Computed values

Within PBE0-D3(BJ), gaseous SiH3N(C(CH3)(NCH(CH3)2))(CH(CH3)2) is found to have a minimum C-H distance of 1.090 Å, a longest bonded C-H distance of 1.10 Å, a minimum C-C distance of 1.500 Å, a longest C–C bond distance of 1.52 Å, a minimum C-N distance of 1.280 Å and a longest bonded C-N distance of 1.46 Å. An O atom (bonded to 1 In and 3 Zn; 3.98 Å from the defect) at an O vacancy (charge +2; the missing O was bonded to 2 In and 2 Zn; nearest metals Zn at 2.2 Å, In at 2.3 Å, In at 2.4 Å, Zn at 2.5 Å and Zn at 3.4 Å) in amorphous InGaZnO4 was studied in r2SCAN (remark: such values missed their lab check; a learned potential made the glass), where its ¹⁷O quadrupole coupling C_Q (eQV_zz/h) equals 3.36 MHz and its η (EFG) equals 0.63. Within a mean-field microkinetic model on rev-vdW-DF2 (worse than guessing on published processes), HCOOH-based thermal ALD of iridium on Ir(111) from the acetylacetonate precursor Ir(C2H4)2(acac) (doses: 10 Pa for 2 s then 100 Pa for 10 s, with 5 s purges, acac: acetylacetonate) (remark: this model missed its lab check; the model has no sink for the precursor's carbon, so any that stays limits growth; self-limited growth, with solid C favoured) is found to have a net Ir GPC at 200 °C of 0.26 atoms/nm² and a net Ir GPC at 300 °C of 1.8 atoms/nm². the gas-phase dissociative electron attachment e⁻ + RhCp(OH2) → Rh(OH2)⁻ (as loosely held pieces) + Cp was studied in ωB97M-V//ωB97X-D3(BJ) (remark: not checked against measurements), where its reaction threshold energy from thermochemistry at 0 K equals 2.44 eV.